Calculated properties

With TM, we obtain for ordered Hf0.5Ti1.5VSi2Ge (Pmm2) (remark: doubtful: the cell and its end members may not have kept one structure) an alloy formation enthalpy from the Cmmm parent compounds Ti2VSi2Ge and Hf2VSi2Ge of 8.454 meV atom⁻¹.